Calculated properties

[r2SCAN] Ni2SbTe3 (C2/m): Ni-3d N(E_F) per eV per Ni atom = 0.52, Sb-5s N(E_F) per eV per Sb atom = 0.041, Sb-5p N(E_F) per eV per Sb atom = 0.71, Te-5s N(E_F) per eV per Te atom = 0.035, Te-5p N(E_F) per eV per Te atom = 0.50
[r2SCAN] Y4PtIn3 (P4/mmm): Y-4d N(E_F) per eV per Y atom = 0.65, Pt-5d N(E_F) per eV per Pt atom = 0.24, In-5s N(E_F) per eV per In atom = 0.038, In-5p N(E_F) per eV per In atom = 0.29
[r2SCAN] Y17Al12 (I-43m): Y-4d N(E_F) per eV per Y atom = 0.63, Al-3p N(E_F) per eV per Al atom = 0.23
[r2SCAN] Mg6RuTe2 (P-62m): Ru-4d N(E_F) per eV per Ru atom = 0.30, Te-5s N(E_F) per eV per Te atom = 0.008, Te-5p N(E_F) per eV per Te atom = 0.14
[r2SCAN] Au2CaIn4Y (Amm2): Ca-3d N(E_F) per eV per Ca atom = 0.22, Y-4d N(E_F) per eV per Y atom = 0.60, Au-5d N(E_F) per eV per Au atom = 0.047, In-5s N(E_F) per eV per In atom = 0.033, In-5p N(E_F) per eV per In atom = 0.18
[r2SCAN] RbFeZrS3 (Cmcm): Fe-3d N(E_F) per eV per Fe atom = 1.02, Zr-4d N(E_F) per eV per Zr atom = 0.17, S-3p N(E_F) per eV per S atom = 0.045
[r2SCAN] Mg3MnRh4 (Pmmm): Mn-3d N(E_F) per eV per Mn atom = 0.43, Rh-4d N(E_F) per eV per Rh atom = 0.63
[r2SCAN] Cr2Ga3V3 (Imm2): V-3d N(E_F) per eV per V atom = 0.79, Cr-3d N(E_F) per eV per Cr atom = 0.30, Ga-4s N(E_F) per eV per Ga atom = 0.007, Ga-4p N(E_F) per eV per Ga atom = 0.094
[r2SCAN] Fe4ZnZr5 (P4/mmm): Zr-4d N(E_F) per eV per Zr atom = 0.54, Fe-3d N(E_F) per eV per Fe atom = 0.46, Zn-3d N(E_F) per eV per Zn atom = 0.020
[r2SCAN] AuInMg6 (P4/mmm): Au-5d N(E_F) per eV per Au atom = 0.054, In-5s N(E_F) per eV per In atom = 0.054, In-5p N(E_F) per eV per In atom = 0.53
[r2SCAN] Fe8Nb3Rh (P3m1): Nb-4d N(E_F) per eV per Nb atom = 1.53, Fe-3d N(E_F) per eV per Fe atom = 0.75, Rh-4d N(E_F) per eV per Rh atom = 0.76
[r2SCAN] Ag2InZn (P4mm): Ag-4d N(E_F) per eV per Ag atom = 0.037, Zn-3d N(E_F) per eV per Zn atom = 0.006, In-5s N(E_F) per eV per In atom = 0.10, In-5p N(E_F) per eV per In atom = 0.37
[r2SCAN] ordered Hf0.5Zr0.5Ag3 (Pmm2): Hf-5d N(E_F) per eV per Hf atom = 1.44, Zr-4d N(E_F) per eV per Zr atom = 1.72, Ag-4d N(E_F) per eV per Ag atom = 0.069
[r2SCAN] Pd2CuAu (P4/mmm): Pd-4d N(E_F) per eV per Pd atom = 0.69, Cu-3d N(E_F) per eV per Cu atom = 0.18, Au-5d N(E_F) per eV per Au atom = 0.24
[r2SCAN] Pt2Si2U (P4/nmm): U-6d N(E_F) per eV per U atom = 0.46, U-5f N(E_F) per eV per U atom = 0.85, Pt-5d N(E_F) per eV per Pt atom = 0.23, Si-3p N(E_F) per eV per Si atom = 0.21
[r2SCAN] AlPtRhSc (F-43m): Sc-3d N(E_F) per eV per Sc atom = 0.41, Rh-4d N(E_F) per eV per Rh atom = 1.02, Pt-5d N(E_F) per eV per Pt atom = 0.50, Al-3p N(E_F) per eV per Al atom = 0.44
[r2SCAN] Cr3CoN (Cmcm): Cr-3d N(E_F) per eV per Cr atom = 0.78, Co-3d N(E_F) per eV per Co atom = 0.59, N-2p N(E_F) per eV per N atom = 0.17
[r2SCAN] AuFe4Zr (F-43m): Zr-4d N(E_F) per eV per Zr atom = 0.47, Fe-3d N(E_F) per eV per Fe atom = 0.26, Au-5d N(E_F) per eV per Au atom = 0.054
[r2SCAN] B4BaPt6 (P-3m1): Ba-5d N(E_F) per eV per Ba atom = 0.059, Pt-5d N(E_F) per eV per Pt atom = 0.27, B-2p N(E_F) per eV per B atom = 0.27
[r2SCAN] Mg2Zr (I4/mmm): Zr-4d N(E_F) per eV per Zr atom = 0.71
[r2SCAN] Ni2ScZn4 (I4/mmm): Sc-3d N(E_F) per eV per Sc atom = 0.71, Ni-3d N(E_F) per eV per Ni atom = 0.63, Zn-3d N(E_F) per eV per Zn atom = 0.012
[r2SCAN] ordered Sr3Mg1.5Zn0.5 (P21/m): Sr-4d N(E_F) per eV per Sr atom = 1.03, Zn-3d N(E_F) per eV per Zn atom = 0.006
[r2SCAN] Ca2CuAu3Ge4 (P-4m2): Ca-3d N(E_F) per eV per Ca atom = 0.24, Cu-3d N(E_F) per eV per Cu atom = 0.16, Au-5d N(E_F) per eV per Au atom = 0.11, Ge-4s N(E_F) per eV per Ge atom = 0.055, Ge-4p N(E_F) per eV per Ge atom = 0.44
[r2SCAN] Zr6MnIr5 (Cmmm): Zr-4d N(E_F) per eV per Zr atom = 0.57, Mn-3d N(E_F) per eV per Mn atom = 1.21, Ir-5d N(E_F) per eV per Ir atom = 0.59